First-principles data

A neutral Mg-on-Sn antisite defect (Mg$_{Sn}$) in SnMgSi$_{2}$O$_{6}$ [C2/c] (60-atom cell, from the pure elements) was studied in r2SCAN, where its defect formation energy equals -2.9 eV.
The (110) surface of RhPt4 [I4/m] (13.1 Å film) was studied in SOGGA (remark: doubtful: it includes the strain energy of another functional's geometry), where its surface energy equals 2.6 J/m².
Within LDA, a (010) film of AuSn4 (about 12 Å thick, with Ge for the outermost Sn) (remark: doubtful) is found to have a density of states within about 0.2 eV of the Fermi level of 0.439 states/eV per atom.
Within HSE06, TiRuAgAl [I-4m2] (remark: doubtful: it includes the strain energy of another functional's geometry) is found to have an energy of formation of -0.3 eV per atom.
Within r2SCAN, a neutral Ca-on-Bi antisite defect (Ca$_{Bi}$) in BiIn$_{2}$Ca [P4/mmm] (32-atom cell) is found to have a mean outward shift of the defect site's first shell of neighbours of -0.005 Å and a largest shift of a host atom of 0.166 Å.
A Pb-on-Ga substitution (Pb$_{Ga}$) (site 4 of 4) in Ga$_{7}$P$_{5}$As$_{2}$ [Imm2] (1 in 14) was studied in LDA, where its calculated widest gap near the Fermi level equals 0.431 eV and its calculated gap between filled and empty levels equals 0.000 eV.
Within PBEsol, CoRhRu [I4mm] is found to have an energy of formation of 0.1 eV per atom.
ZnHgCd$_{2}$Te$_{4}$ [Pm] was studied in optB88-vdW, where its calculated widest gap near the Fermi level equals 0.206 eV and its calculated gap between filled and empty levels equals 0.206 eV.